Simulation summary

Q: What does MACE-MPA-0 (machine-learned potential) give for triclinic Si$_3$GeN$_4$O$_2$ (space group P1, #1)?
A: The ΔE$_{mix}$ vs. Cmc21 Ge$_2$N$_2$O and Cmc21 Si$_2$N$_2$O is 2.099 meV atom⁻¹.

Task: estimate the SCAN result for SiGeN2O (space group Cc) (remark: doubtful: it includes the strain energy of another functional's geometry).
Answer: ΔE$_{mix}$ vs. Cmc21 Ge$_2$N$_2$O and Cmc21 Si$_2$N$_2$O 1.414 meV atom⁻¹

Task: estimate the LDA result for SiGe3N4O2 (space group P1) (remark: doubtful: it includes the strain energy of another functional's geometry).
Answer: ΔE$_{mix}$ vs. Cmc21 Ge$_2$N$_2$O and Cmc21 Si$_2$N$_2$O -0.276 meV atom⁻¹